Calculations on a neutral vacant Sn site (5-fold site) in tetragonal intermetallic La2Pt4AuSn3 (space group P-4m2) (cell size N_atoms = 30) with PBEsol yield an average DOS within approximately ±0.4 eV of the Fermi level of 0.571 states/eV per atom.

Calculations on a neutral vacant N site (site 3 of 4) in tetragonal C1 N7 Zr8 (space group P4/mmm) (cell size N_atoms = 32) with r²SCAN yield an average DOS within approximately ±0.4 eV of the Fermi level of 0.314 states/eV per atom.

Calculations on rhombohedral intermetallic TaWMoCo9 (space group R3m) with LDA yield an average DOS within approximately ±0.4 eV of the Fermi level of 0.951 states/eV per atom.

Calculations on a substitutional As impurity at the Ge site (site 2 of 2) in monoclinic Ge2 Ir1 Pd3 Si2 (space group Pm) (12.5% As doping) with r2SCAN-L yield an average DOS within approximately ±0.4 eV of the Fermi level of 0.274 states/eV per atom.

Calculations on a substitutional Ge impurity at the As site (next to 4 Ga) in trigonal Al3 As2 Ga5 N6 (space group P3m1) (1 out of 6) with HSE06 yield an average DOS within approximately ±0.4 eV of the Fermi level of 0.071 states/eV per atom.

With PBEsol, we obtain for a substitutional Zn impurity at the Co site (6-fold site) in hexagonal intermetallic Co2Al5 (space group P6_3/mmc) (1 out of 8) an average DOS within approximately ±0.4 eV of the Fermi level of 0.332 states/eV per atom.

With r²SCAN, we obtain for a neutral Sb-on-Ti antisite (13-fold site) in Ti6VSb2 (space group P-62m) (27-atom cell) an average DOS within approximately ±0.4 eV of the Fermi level of 0.945 states/eV per atom.

With r²SCAN, we obtain for a substitutional Au impurity at the Mn site in cubic manganese mercury selenide MnHg3Se4 (space group P-43m) (1 out of 4) an average DOS within approximately ±0.4 eV of the Fermi level of 0.203 states/eV per atom, a near-EF spin polarization of 46.71 %, a net spin magnetization integrated over the cell of 13.99 μ_B and a maximum local spin moment of 4.327 μ_B.

Calculations on a substitutional Ni impurity at the vanadium site in cubic rubidium lithium vanadium fluoride Rb2LiVF6 (space group Fm-3m) (1 out of 4) with LDA (remark: doubtful: the average over energy may be far from the value at the Fermi level itself, and can even change the other way) yield an average DOS within approximately ±0.4 eV of the Fermi level of 0.353 states/eV per atom.

Calculations on orthorhombic intermetallic YPdGa2 (space group Cmcm) with r2SCAN+D3(BJ)+SOC yield an average DOS within approximately ±0.4 eV of the Fermi level of 0.386 states/eV per atom.

Calculations on a substitutional Au impurity at the Zn site in tetragonal intermetallic Ba3Pd4Zn4 (space group I-42m) (1 out of 12) with optB88-vdW yield an average DOS within approximately ±0.4 eV of the Fermi level of 0.553 states/eV per atom.

With HSEsol, we obtain for monoclinic ordered Hf0.125Ti0.875N (space group C2/m) an average DOS within approximately ±0.4 eV of the Fermi level of 0.325 states/eV per atom.

With PBEsol, we obtain for orthorhombic Au4 Sb2 Si1 Sn1 (space group Imma) an average DOS within approximately ±0.4 eV of the Fermi level of 0.410 states/eV per atom and a max. Γ phonon freq. (computed cell) of 243.9 cm^-1.

With r2SCAN+SOC, we obtain for tetragonal intermetallic Sc4AgZn (space group P4/mmm) an average DOS within approximately ±0.4 eV of the Fermi level of 1.262 states/eV per atom.

With HSE06, we obtain for Cd substituting for Ga (site 7 of 7) in Ti5Ga11 (space group P4mm) (9.09% Cd) an average DOS within approximately ±0.4 eV of the Fermi level of 0.307 states/eV per atom.

Calculations on a substitutional Se impurity at the N site in trigonal C1 N2 O2 Yb2 (space group P-3m1) (1 out of 8) with HSE06 yield an average DOS within approximately ±0.4 eV of the Fermi level of 0.777 states/eV per atom.

Calculations on a neutral vacant In site in tetragonal magnesium indium nitride Mg4In2N (space group I4_1/amd) (cell size N_atoms = 28) with PBEsol yield an average DOS within approximately ±0.4 eV of the Fermi level of 0.249 states/eV per atom.

Calculations on a neutral vacant Se site (next to 3 In and 1 Sn) in rhombohedral Ge1 In4 Se8 Sn1 (space group R3m) (cell size N_atoms = 28) with EV93 yield an average DOS within approximately ±0.4 eV of the Fermi level of 0.072 states/eV per atom.

With PBEsol, we obtain for a substitutional Pt impurity at the Cu site (next to 2 Cu and 4 Zn) in monoclinic intermetallic Ba2Cu4Zn5 (space group C2/m) (12.5% Pt doping) an average DOS within approximately ±0.4 eV of the Fermi level of 0.451 states/eV per atom.

Calculations on tetragonal calcium platinum zinc phosphide Ca2Pt7ZnP3 (space group I-4m2) with HSE06 yield an average DOS within approximately ±0.4 eV of the Fermi level of 0.236 states/eV per atom.

With BEEF-vdW, we obtain for a neutral vacant Al site (site 1 of 3) in tetragonal intermetallic CoPtNi3Al3 (space group P4mm) (cell size N_atoms = 32) an average DOS within approximately ±0.4 eV of the Fermi level of 0.700 states/eV per atom.

Calculations on Mo substituting for V (site 1 of 2) in TaNbV2O6 (space group R3) (1 in 8) with optPBE-vdW yield an average DOS within approximately ±0.4 eV of the Fermi level of 0.487 states/eV per atom, a near-EF spin polarization of 17.80 %, a net spin magnetization integrated over the cell of 13.98 μ_B and a maximum local spin moment of 2.112 μ_B.

Calculations on a neutral S-on-Se antisite defect (site 2 of 3) in trigonal Hf2 S5 Se3 Ta2 (space group P3m1) (cell size N_atoms = 36) with LAK yield an average DOS within approximately ±0.4 eV of the Fermi level of 0.327 states/eV per atom.

With rVV10, we obtain for La2PtGe3 (space group Pmm2) an average DOS within approximately ±0.4 eV of the Fermi level of 0.495 states/eV per atom.

Calculations on a substitutional F impurity at the O site in rhombohedral rubidium ytterbium oxide RbYbO2 (space group R-3m) (1 out of 14) with MVS yield an average DOS within approximately ±0.4 eV of the Fermi level of 0.137 states/eV per atom.

With PBEsol, we obtain for a neutral Te vacancy (site 2 of 2) in Y6Si2AsTe3 (space group P-1) (36-atom cell) an average DOS within approximately ±0.4 eV of the Fermi level of 0.322 states/eV per atom.

Calculations on Be substituting for Ge in hexagonal Mn3Ge (space group P63/mmc) (1 in 6) with r²SCAN yield an average DOS within approximately ±0.4 eV of the Fermi level of 0.689 states/eV per atom, a near-EF spin polarization of -34.71 %, a net spin magnetization integrated over the cell of 60.9 μ_B and a maximum local spin moment of 3.506 μ_B.

With r2SCAN+rVV10, we obtain for a substitutional Mn impurity at the vanadium site (site 3 of 3) in trigonal vanadium tungsten nitride VWN2 (space group P3m1) (1 out of 12) an average DOS within approximately ±0.4 eV of the Fermi level of 0.413 states/eV per atom, a near-EF spin polarization of 1.12 %, a net spin magnetization integrated over the cell of 2.468 μ_B and a maximum local spin moment of 3.380 μ_B.

Calculations on cubic perovskite BaFeO3 with optB88-vdW yield an average DOS within approximately ±0.4 eV of the Fermi level of 0.286 states/eV per atom, a near-EF spin polarization of -31.48 % and a maximum local spin moment of 2.807 μ_B.

With PBEsol, we obtain for a substitutional Lu impurity at the Ru site in tetragonal strontium ruthenium oxide SrRuO3 (space group I4/mcm) (1 out of 8) an average DOS within approximately ±0.4 eV of the Fermi level of 0.502 states/eV per atom, a near-EF spin polarization of -8.37 %, a net spin magnetization integrated over the cell of 9.921 μ_B and a maximum local spin moment of 1.260 μ_B.

Calculations on a substitutional Ge impurity at the Si site (4-fold site) in orthorhombic yttrium nickel aluminum silicide Y2Ni4AlSi3 (space group C222) (1 out of 9) with HSE06 yield an average DOS within approximately ±0.4 eV of the Fermi level of 0.419 states/eV per atom.

With HSE06, we obtain for a substitutional Sc impurity at the Hf site (site 4 of 4) in monoclinic ordered Hf0.875Ti0.125C (space group C2/m) (14.3% Sc doping) an average DOS within approximately ±0.4 eV of the Fermi level of 0.172 states/eV per atom.